Q: What does r2SCAN meta-GGA give for Si in dilute solid solution in stannite Cu₂HgSnS₄ (remark: it replaces Sn; with a chemical potential of -0.51 eV for the replaced atom)?
A: The solution enthalpy referenced to the pure solute element is -1.18 eV.

Task: estimate the r2SCAN meta-GGA result for Ga in dilute solid solution in W (Pm3̄n, cubic) (remark: it replaces W).
Answer: solution enthalpy referenced to the pure solute element 0.51 eV, volume change ΔV -2.8 Å³ per solute atom and maximum binding energy between the solute and a neighbouring vacancy 0.34 eV